When MoOBr4(ads) on Mo(321) is calculated with rev-vdW-DF2 (remark: some starts fell apart, so it may be short-lived), the shortest bond from adsorbate Mo to surface Mo is 2.57 Å, the shortest bond from adsorbate Br to surface Mo is 2.61 Å, the shortest bond from adsorbate O to surface Mo is 2.00 Å, the longest Mo-Br bond length within the adsorbate is 2.93 Å and the Mo-O bond length within the adsorbate is 2.02 Å. When Sc-doped layered hexagonal AlN (33.3% of cation sites, layers held flat) (in-plane lattice fixed to that of wurtzite (0001) at -2% biaxial strain, one Al32Sc16N48 special quasirandom structure) is calculated with r2SCAN (remark: not checked against measurements), the lattice constant a is 3.198 Å and the lattice constant c is 4.610 Å. When a single gas-phase pair of neutral Nb and Te atoms (head-on approach along the lowest potential curve found, at the stated c.m. energy) is calculated with scalar-relativistic Hartree-Fock (remark: not checked against measurements), the distance of closest approach (at 1000 eV) is 0.707 Å and the distance of closest approach (at 3000 eV) is 0.504 Å. When an O atom (bonded to 2 In and 1 Ga; 2.95 Å from the defect) at an O vacancy (charge +2; the missing O was bonded to 1 In, 2 Ga and 1 Zn; nearest metals In at 2.2 Å, Zn at 2.4 Å, Ga at 2.5 Å, Ga at 2.8 Å and In at 3.1 Å) in amorphous InGaZnO4 cooled from the melt at 3 K/ps is calculated with r2SCAN (remark: such values missed their lab check; a learned potential made the glass), the quadrupole coupling C_Q of ¹⁷O is 2.82 MHz and the field-gradient asymmetry η is 0.36. When the point defect Br_Ge in zinc-blende Ge0.5Si0.5 in F-43m (ordered host, 1×10²⁰ defects per cm³ in charge state +1, excluding free-carrier scattering) is calculated with r²SCAN + T-matrix and Boltzmann transport (remark: this method missed its lab check on dopants that give free carriers; rough, as its electronic state depends on the k-points; the real, disordered material conducts heat much less well; rough, as an atom is too loosely held to be harmonic), the lattice thermal conductivity at 300 K (with only the defect's mass change) is 125 W/(m K) and the lattice thermal conductivity at 300 K (with only the defect's force-constant change) is 34.1 W/(m K). We ran rev-vdW-DF2 on PF(ads) on Rh(211) (remark: this method missed its lab check) and found that its formation energy (against HF(g), PH3(g) and H2(g)) is -3.35 eV. When an O atom (bonded to 2 In and 2 Zn; 3.52 Å from the defect) at an O vacancy (charge 0; the missing O was bonded to 2 In and 2 Zn; nearest metals Zn at 1.6 Å, In at 1.7 Å, In at 2.4 Å, Zn at 2.4 Å and Zn at 3.7 Å) in amorphous 2:1:3 indium-gallium-zinc oxide is calculated with HSE06 on r²SCAN geometries (remark: such values missed their lab check; a learned potential made the glass; the sign means little, as η is near 1), the quadrupole coupling C_Q of ¹⁷O is -2.14 MHz. When an O atom (bonded to 4 In; 3.92 Å from the defect) at an O vacancy holding one H (charge -1; as H on metal; the missing O was bonded to 2 In and 2 Zn; nearest metals Zn at 1.9 Å, In at 2.1 Å, In at 2.1 Å, Zn at 2.5 Å and In at 3.2 Å) in amorphous 5:1:6 indium-gallium-zinc oxide is calculated with LAK on r²SCAN geometries (remark: such values missed their lab check; a learned potential made the glass; it may ionize in a larger cell; metals trap two of the electrons, and in HSE06 such forms are almost never as stable as charge +1), the quadrupole coupling C_Q of ¹⁷O is -1.53 MHz. When rhombohedral InGaZnO4 (R3m) with Y substituting for 25% of the Zn (3.1×10²¹ dopants per cm³) (crystal with separate Ga and Zn layers, neutral dopants in a periodic supercell, undoped r2SCAN lattice parameters, without SOC) is calculated with HSE06 on r²SCAN geometries (remark: not checked against measurements), the shift of the conduction band edge on doping (aligned at the host's cores) is -0.270 eV, the spectral weight kept by the conduction band edge is 93 % and the share of the conduction band edge on Y is 3.0 %. When the reaction CH2NH2* → CHNH2* + H* on Ru(10-15) is calculated with rev-vdW-DF2 (remark: this method missed its lab check), the activation barrier from the adsorbed reactant is 0.64 eV. When C diffusion into the Al/Co-terminated CoAl(110) surface (θ_C = 1.5 atoms/nm², lowest surface minimum → lowest subsurface minimum ≤ 2.15 Å deep) is calculated with r²SCAN+rVV10 + harmonic transition-state theory on rescaled rev-vdW-DF2 geometries and vibrations (remark: not checked against measurements; the slab may have a lower magnetic state), the log10 of the rate constant in s⁻¹ (200 °C) is -2.7, the log10 of the rate constant in s⁻¹ (300 °C) is 0.0 and the log10 of the rate constant in s⁻¹ (400 °C) is 2.0. When F on O's site next to interstitial H in monoclinic HfO2 in P21/c (charge -1, spin 1/2, on the O site with 3 Hf at a mean 2.08 Å, about C1 symmetry, nucleus: Hf with 7 O at 2.05 to 2.26 Å, 3.41 Å from the atom with the most spin) is calculated with r²SCAN on HSE06 geometries (remark: this charge is never the stable one), the net spin on the atom (in its Voronoi cell) is 0.018 electrons.